According to GFN1-xTB (tight binding), Bi3SbSeTe5 (No. 6) (-2.4% uniaxial strain along [100]) has a total energy per atom referenced to zero strain of 2.076 meV atom⁻¹ and an axial stress under uniaxial loading (tensile positive) of -0.932 GPa.
According to PBE, Hf2ZrTi2N5 (No. 44) (+1.6% biaxial strain in the (100) plane) has an electronic density of states near the Fermi level (within about 0.2 eV) of 0.412 states/eV per atom, a total energy per atom referenced to zero strain of 9.021 meV atom⁻¹ and a mean biaxial stress (tension positive) of 8.105 GPa.